At the RPBE//rev-vdW-DF2 level, the conversion of adsorbed HCOOH and adsorbed bromine into adsorbed HCOO and adsorbed HBr on Mo(321) shows a barrier height from the separately adsorbed reactants of 1.40 eV.
According to LAK + Landauer transport, the [12̄10] symmetric tilt grain boundary with boundary plane (101̄9) in hcp Ru (remark: the same calculation in r2SCAN missed its lab check) has a RA of 0.718 fΩ m², an electron reflection coefficient R (mean) of 55.3 % and a specific Landauer conductance (per unit area) of 0.7699 ×10¹⁵ S/m².
According to r2SCAN on r2SCAN+rVV10 geometries, the reaction Si-O + H2O → Si-OH + H-O of one molecule with one Si-O bond in amorphous Al2SiO5 (mean over 3 typical bonds) (remark: the same calculation in r2SCAN+rVV10 missed its lab check on reaction energies; a learned potential made the glass; the search is unsure in glasses with a metal; at some sites the attacked bond doesn't fully break) has a net reaction energy E_rxn (reference: molecule in vacuum and empty glass matrix, negative values favorable) of 0.88 eV.
According to PBEsol, the rutile polymorph of TiO₂ (film orientation: (111), biaxial strain: +2%, SG: C2, axes: ideal rutile cell, a ≤ b) (remark: the same calculation in r2SCAN+rVV10 missed its lab check; functionals give different space groups; r2SCAN+rVV10 missed a lab check of how strain shifts anatase's soft mode; undoped rutile TiO2 comes out much too soft) has a soft phonon frequency for polarization along a of 77 1/cm, a soft phonon frequency for polarization along b of 77 1/cm, a soft TO mode frequency for E ∥ c of 64 1/cm, a soft-mode fraction of the ionic dielectric tensor component ε_ion,aa of 0.35, a fractional soft-mode contribution to ε_ion along b of 0.35 and a Δε_soft/ε_ion along c of 0.14.
At the r2SCAN ΔSCF on HSE06 geometries level, a Si atom (bonded to 1 O at 1.70 Å and 2 Si at 2.38 to 2.39 Å; 0.0 Å from the defect's centre; 0.3 Å into the Si from the interface) at a Si dangling bond (backed by two Si and one O) (charge -1; 0.3 Å into the Si from the interface) in a stack of HfO₂-on-silicon system with (001) substrate orientation (remark: atoms' shifts narrowly missed their lab check; one small model of the interface; the frozen core made Si's shifts 12% too large in test molecules) shows a Si 2p core-level shift relative to the mean binding energy inside defect-free Si of -0.53 eV.
At the scalar-relativistic Hartree-Fock level, the isolated neutral Li–Ta diatomic system (lowest potential curve found, separated-atom asymptote set to zero) (remark: not checked against measurements) shows an interaction energy at a separation of 0.125 Å of 9207.2 eV, an interaction energy at a separation of 0.15 Å of 6573.3 eV, an interaction energy at a separation of 0.2 Å of 3633.4 eV, an interaction energy at a separation of 0.25 Å of 2197.6 eV, an interaction energy at a separation of 0.3 Å of 1430.4 eV and an interaction energy at a separation of 0.35 Å of 978.5 eV.
At the r2SCAN+rVV10 level, O₂ occupying one S site in an unsupported 1T-phase HfS₂ monolayer (remark: the carrier is lower when delocalised; the same atoms are lower as another defect; one charge is never the lowest in HSE06 (negative U); such values missed their lab check) shows a (2+/+) level relative to the valence band maximum of -0.21 eV, a (2+/+) level's depth below the conduction band minimum of 1.83 eV, an ε(+2/+1) − E_vac of -6.92 eV, a (+/0) level relative to the valence band maximum of -0.52 eV, a (+/0) level's depth below the conduction band minimum of 2.14 eV and an ε(+1/0) − E_vac of -7.23 eV.
According to r²SCAN, the Si–vacancy complex (Si_N–V_N) in β-Si₃N₄ (3-fold Si-coordinated N site (mean distance 1.73 Å) and 3-fold Si-coordinated N site (mean distance 1.74 Å), total magnetic moment 0 μB for q = 0 and 1 μB for q = -1, metastable configuration for q = -1) (remark: one charge is never the lowest (negative U)) has a ΔQ in the one-dimensional configuration coordinate diagram (0/-1) of 1.67 amu^½ Å and a maximum atomic displacement between charge states 0 and -1 of 0.18 Å.
According to PBEsol, the band of the symmetric Si-O stretch of O bonded to two Si (mixed with the symmetric Si-C stretch of CH3 bonded to Si; motion of the slab's own bonds; one mode per cell) at the reacting site after the step O-H* + SiMe3(NMe2) → O-SiMe3* + HNMe2 on 2×1-reconstructed (100) face of silicon with each row consisting of identically oriented OH–Si–Si–H dimers (1.2 nm² surface cell) (remark: not checked against measurements; the product may have lower forms) has an IR band intensity per simulation cell (electric field along the surface normal) of 0.3 km/mol.
According to r2SCAN+rVV10, the reaction C4H4N* + H2 → pyrrole + H* at a full inhibitor layer of pyrrole (bound by pyrrole + OH* → C4H4N* + H2O; 2.7 per nm²) on non-crystalline Al₂O₃ with 7.2 surface OH groups per square nanometer (surface cell area 1.11 nm²) (remark: one patch of a glass that a learned potential made; the slab has a lower form) has a d_TS(H–N) of the bond formed in the reaction of 1.28 Å, a d_TS(H–Al) of the bond formed in the reaction of 1.81 Å, a transition-state distance of the cleaved H-H bond of 1.06 Å, a d_TS(N–Al) of the bond cleaved in the reaction of 2.14 Å, a lower bound on the imaginary frequency of the transition state of 968 1/cm and a ZPE correction to the transition-state energy, relative to the separated reactants of 0.15 eV.
At the r2SCAN+rVV10 on rev-vdW-DF2 geometries level, an ordered monolayer of the phosphonic acid C12H24F3O3P (R-PO(OH)2 → RPO3H* + ½ H2, R = 12,12,12-trifluorododecyl) on bare Cu(111) substrate (grafting density 4.55 molecules/nm², 1 per simulation cell) (remark: this kind of calculation missed its lab check; such changes were mostly too negative) shows a work-function modification Δϕ due to the coating of -0.14 eV.
According to r2SCAN+rVV10//rev-vdW-DF2, CH₃NH* dissociation to CH₂NH* + H* over Si-terminated TiSi(210) (lattice constants b < c < a) (remark: not checked against measurements) has a reaction energy at infinite separation of the adsorbed species of 0.40 eV.